Compound & System & Method & Remark & O K-edge absorption cross section at the 1st of 4 peaks [Mb] & O K-edge XANES peak height (absolute cross section, 2nd of 4 peaks) [Mb] & O K-edge absorption cross section at the 3rd of 4 peaks [Mb] & O K-edge XAS intensity at the top of peak 4 of 4 (as a cross section) [Mb] \\
\hline
amorphous form of InGaZnO₄ & O atom (neighbours In at 2.04 Å (which has 4 O), Zn at 2.08 Å (5 O), In at 2.10 Å (6 O)), quenched, defect-free, sample ID 5, 1 eV broadening applied, energy calibrant: measured ZnO peak & r2SCAN with half a core hole & not checked against measurements; a learned potential made the glass & 0.99 & 0.91 & 0.75 & 0.44 \\